First-principles data

At the DFT (r2SCAN) level, Al_Hg (site 4 of 4) in Hg3Se2Te in Pmm2 (on 1 of 12 sublattice sites) shows a theoretical gap between filled and empty levels of 0.000 eV.
At the hybrid DFT (HSE06) level, V_In⁰ in Ba2InLuSe5 in P2_1 (periodic cell with 36 atoms) shows a theoretical gap between filled and empty levels of 1.211 eV, a net spin moment of the cell of 1 μB and a largest spin moment on one atom of 0.390 μB.
According to hybrid DFT (HSE06), V_P⁰ (site 1 of 4) in ordered In0.875Ga0.125P0.5As0.5 in R3m (periodic cell with 48 atoms) has a theoretical gap between filled and empty levels of 0.000 eV and a largest spin moment on one atom of 0.080 μB.
At the hybrid DFT (HSE06) level, Cd substituting for W in scheelite-type BaWO4 in I41/a (1 in 8) shows a theoretical gap between filled and empty levels of 3.104 eV, a net spin moment of the cell of 4 μB and a largest spin moment on one atom of 0.872 μB.
According to hybrid DFT (HSE06), Sn_Ga (site 1 of 6) in As4Ga6InP3 in Cm (on 1 of 18 sublattice sites) has a theoretical gap between filled and empty levels of 0.000 eV.
At the mBEEF level, Zn_Pb in alpha-O2Pb (on 1 of 8 sublattice sites) shows a theoretical gap between filled and empty levels of 0.000 eV.
According to hybrid DFT (HSE06), Be_O in tetragonal BaO2 (on 1 of 32 sublattice sites) has a theoretical gap between filled and empty levels of 1.965 eV.
At the HISS level, pseudolyonsite (Cu3O8V2) (remark: not the ground state) shows a theoretical gap between filled and empty levels of 3.435 eV and a largest spin moment on one atom of 0.794 μB.